Computed values

wurtzite Al0.67Sc0.33N co-doped with Mg (2.08% of cation sites) and Si (2.08% of cation sites) (stress-free, one quasi-random Al30Sc16SiMgN48 cell) was studied in LDA, where its clamped static relative permittivity perpendicular to the c axis equals 9.79 and its c-axis static dielectric constant, strain-clamped equals 13.78.
wurtzite ZnO co-doped with Na (8.33% of cation sites) and B (8.33% of cation sites) (stress-free, one quasi-random Zn40Na4B4O48 cell) was studied in LDA (remark: not checked against measurements), where its clamped static relative permittivity perpendicular to the c axis equals 9.39 and its c-axis static dielectric constant, strain-clamped equals 10.72.
Within r2SCAN, wurtzite GaN with Lu on 33.3% of the cation sites ((0001) film at +2% biaxial strain, one quasi-random Ga32Lu16N48 cell) (remark: not checked against measurements) is found to have a clamped static relative permittivity perpendicular to the c axis of 11.09 and a c-axis static dielectric constant, strain-clamped of 14.49.
Within HSE06, Fe-substituted wurtzite GaN (16.7% cation-site substitution) (stress-free, one quasi-random Ga40Fe8N48 cell) (remark: not checked against measurements; an electronic state is unsure) is found to have a clamped static relative permittivity perpendicular to the c axis of 9.95 and a c-axis static dielectric constant, strain-clamped of 11.13.
w-ZnO with 2.08% Ge and 2.08% compensating vacancies on the cation sublattice (stress-free, one quasi-random Zn46GeO48 cell) was studied in HSE06 (remark: not checked against measurements), where its clamped static relative permittivity perpendicular to the c axis equals 8.33 and its c-axis static dielectric constant, strain-clamped equals 9.45.
wurtzite GaN co-doped with Be (4.17% of cation sites) and Hf (4.17% of cation sites) (stress-free, one quasi-random Ga44Be2Hf2N48 cell) was studied in HSE06 (remark: not checked against measurements), where its clamped static relative permittivity perpendicular to the c axis equals 9.55 and its c-axis static dielectric constant, strain-clamped equals 10.72.